Q: What does HISS give for the (110) surface of tetragonal Co3Ni2Si5 [P4/mmm] (5.9 Å slab)?
A: The E_vac − E_F is 5.2 eV.

Q: What does DFT (r2SCAN) give for neutral antisite Mn on the vanadium sublattice in tetragonal TaV2Mn3 [P4/mmm] (cell size N_atoms = 24) (remark: doubtful: the cells may be in different spin or electronic states, so their differences needn't come from the stated change)?
A: The average displacement of first-nearest-neighbor atoms away from the defect site is 0.016 angstrom and the max. displacement of host atoms is 0.069 angstrom.